DFT results

Task: estimate the DFT-r2SCAN result for Cr2 O7 Sc2 [I41/amd, no. 141].
Answer: net magnetic moment 0.0 μB per atom

Q: What does WC give for Hf1 O6 Pb2 Ti1 [P4/mmm, no. 123] (pressure: 2 GPa)?
A: The volume is 13 Å³ per atom.

Q: What does DFT-PBEsol give for Pt2NiSi6 [Immm]?
A: The volume is 15 Å³ per atom.

Q: What does PBE+SOC give for Pb1 S1 Se1 Sn1 [R3m, no. 160] (-1.6% isotropic strain within the (0001) plane)?
A: The energy relative to the unstrained cell is 3.254 meV/atom and the mean in-plane stress, positive in tension is -1.218 GPa.

Q: What does DFT-PBEsol give for As3 B1 In2 [P3m1, no. 156] (+1% axial strain along [0001] at fixed cross-section)?
A: The mean distance to the nearest neighbour is 2.364 Å, the shortest distance from In to its first shell of neighbours is 2.560 Å and the longest distance from In to its first shell of neighbours is 2.640 Å.

Task: estimate the DFT-PBEsol result for CoMnO3 [R-3] (-0.8% biaxial strain in the (0001) plane) (remark: not the ground state).
Answer: lattice constant a 4.811 Å, lattice constant c 13.82 Å, density 5.819 g/cm³, mean distance to the nearest neighbour 1.900 Å, shortest distance from Mn to its first shell of neighbours 1.883 Å and longest distance from Mn to its first shell of neighbours 1.927 Å
Measurements on unstrained CoMnO3 (ilmenite, R-3) find a = 4.933, c = 13.71 Å (298 K).

Task: estimate the SevenNet-0 (machine-learned potential) result for Sr2HfRuO6 [P4/mmm] (-1.6% biaxial strain in the (100) plane).
Answer: volume 13 Å³ per atom

Task: estimate the GFN1-xTB (tight binding) result for C11 Ge1 [P-6m2, no. 187].
Answer: density of states within about 0.4 eV of the Fermi level 0.074 states/eV per atom

Task: estimate the DFT-PBEsol result for tetragonal CsAuCl3 perovskite (+0.8% uniaxial strain parallel to [001]).
Answer: lowest optical phonon at the zone centre (negative if imaginary) 35.95 cm⁻¹

Q: What does HSE06@PBE give for Cs1 Li1 O6 Ta2 [Fm-3m, no. 225]?
A: The calculated band gap is 3.9 eV.

Task: estimate the PET-OMat-S (machine-learned potential) result for Al3 As2 Sb1 [P3m1, no. 156] (remark: without LO-TO splitting).
Answer: highest zone-center phonon frequency 356 cm⁻¹

Task: estimate the DFT-PBE result for As3 Ga6 N1 P1 Sb1 [Cm, no. 8] (+1% isotropic strain within the (010) plane).
Answer: volume 22 Å³ per atom

Task: estimate the WC result for ordered Ge0.25Si0.75O2 [P312, no. 149] (remark: doubtful: it includes the strain energy of another functional's geometry).
Answer: energy relative to the P3 order -1.011 meV/atom

Task: estimate the DFT-PBEsol result for Ag2 Ga2 S3 Se1 [P1, no. 1] (+2.4% biaxial strain in (001), no Poisson relaxation).
Answer: mean distance to the nearest neighbour 2.361 Å, shortest distance from Ga to its first shell of neighbours 2.188 Å and longest distance from Ga to its first shell of neighbours 2.632 Å

Q: What does GW (G0W0 from PBE) give for Cu2O [Pn-3m]?
A: The calculated band gap is 1.3 eV.
Experimentally, it has a band gap of 2.17 eV (cuprite).

Task: estimate the DFT-PBE result for Cd2 Pb1 S3 [Imm2, no. 44].
Answer: formation energy -0.6 eV per atom

Task: estimate the DFT-r2SCAN result for Co1 Ir1 Ni1 Si6 [I4mm, no. 107] (+3% biaxial strain in (001), no Poisson relaxation).
Answer: density of states within about 0.2 eV of the Fermi level 0.285 states/eV per atom

Q: What does MACE-MPA-0 (machine-learned potential) give for Ag1 Cu3 Ni2 [Pm, no. 6]?
A: The formation energy is 0.1 eV per atom.

Task: estimate the DFT-HSE06 result for TaNbO5 [Immm] (at 4.5 GPa).
Answer: calculated smallest direct gap 3.463 eV

Task: estimate the WC result for Au1 Cu3 In2 [P-6m2, no. 187] (remark: doubtful: it includes the strain energy of another functional's geometry).
Answer: formation energy 0.0 eV per atom

Q: What does DFT-PBE give for CdZnSeTe [R3m] (-3.6% biaxial strain in the (10-10) plane, other dimensions held)?
A: The calculated band gap is 0.8 eV.

Q: What does CHGNet 0.3.0 (machine-learned potential) give for Ni1 Pt1 V1 [Imm2, no. 44] (-3.6% isotropic strain within the (010) plane)?
A: The volume is 13 Å³ per atom.

Q: What does DFT-PBE give for hcp Fe [P63/mmc] (remark: doubtful)?
A: The lowest optical phonon at the zone centre (negative if imaginary) is 234.6 cm⁻¹.

Q: What does EAM (force field) give for Co4FePt3 [I4/mmm] (+3% biaxial strain in the (001) plane)?
A: The volume is 12 Å³ per atom.